Simulation summary

| formula | symmetry | case | method | result |
|---|---|---|---|---|
| K2NaCl3 | No. 164 | (11-20) facet, film thickness 6.5 Å | DFT (PBE) | surface energy σ 0.3 J/m2 |
| V2RuIrO8 | No. 10 | - | BLYP | total magnetic moment per atom 0.1 μB/atom |
| Pt6NiPdSi8 | No. 8 | - | DFT (PBEsol) | calculated density 11.18 g/cm³; average nearest-neighbor distance ⟨dNN⟩ 2.395 Å; cell parameter a 11.01 Å; b lattice parameter 7.122 Å; unit cell dimension c 8.071 Å; conventional-cell β 132.9 deg |
| GeSi5 | No. 156 | (11-20) facet, H-terminated 3.9 Å slab | DFT (PBE) | computed minimum direct band gap 2.127 eV |